Calculated properties

thermal ALD of Pt on Pt(111) using Pt(CH3)2(CO)2 and N2H4, doses: 10 Pa for 2 s then 100 Pa for 10 s, with 5 s purges by a mean-field microkinetic model on r2SCAN+rVV10//rev-vdW-DF2 (worse than guessing on published processes) (remark: this model missed its lab check; the model has no sink for the precursor's carbon, so any that stays limits growth) -> onset temperature of the ALD window in a scan from 50 to 400 °C 250 °C
thermal ALD of Mo on Mo(111) using MoO2Br2 and CH3OH, doses: 10 Pa for 2 s then 100 Pa for 10 s, with 5 s purges by a mean-field microkinetic model on rev-vdW-DF2 (worse than guessing on published processes) (remark: this model missed its lab check; a real surface may go on oxidising; the precursor may go on decomposing, so the real window may end far lower; the film may be impure; by-products leave only because the model's crowding weakens their binding) -> onset temperature of the ALD window in a scan from 50 to 400 °C 275 °C, maximum ALD window temperature in a 50–400 °C scan 375 °C
thermal ALD of Ni on Ni(111) using NiCp(NO) followed by CH3CH2I and then H2, doses: 10 Pa for 2 s then 100 Pa for 10 s then 100 Pa for 10 s, with 5 s purges by a mean-field microkinetic model on RPBE//rev-vdW-DF2 (worse than guessing on published processes) (remark: this model missed its lab check; the model has no sink for the precursor's carbon, so any that stays limits growth) -> onset temperature of the ALD window in a scan from 50 to 400 °C 225 °C